Computed values

[DFT-r2SCAN] amorphous In-Ga-Zn oxide (In:Ga:Zn = 3:2:1), O atom (of a hydroxyl; neighbours Ga at 1.97 Å (which has 5 O), In at 2.22 Å (6 O), In at 2.47 Å (6 O); H at 0.975 Å; 0.97 Å from the defect) at interstitial H (charge +1; as a hydroxyl; nearest metals Ga at 2.4 Å, In at 2.6 Å, Ga at 2.7 Å, Ga at 2.7 Å and In at 3.2 Å) (remark: not checked against measurements; a learned potential made the glass; without the cell's charged background, about 0.2 eV higher per unit of positive charge; with the core hole its sign may differ): initial-state ΔBE(O 1s) vs. the O mean in the defect-free film = 0.73 eV, defect-induced initial-state shift in the O 1s binding energy of the same atom = 1.65 eV